DFT results

| Compound | Space group | Case | Method | Result |
|---|---|---|---|---|
| Y5Ru4Ni | P4/mmm | (110) surface, 9.5 Å film | r2SCAN+rVV10 | surface energy 1.9 J/m² |
| Pd₃InSn | C2/m | (100) surface plane, d_slab = 19.4 Å | r2SCAN | mean distance to the nearest neighbour 2.686 Å; distance between the film's outermost nuclei 17.87 Å; shortest distance between two atoms 2.617 Å |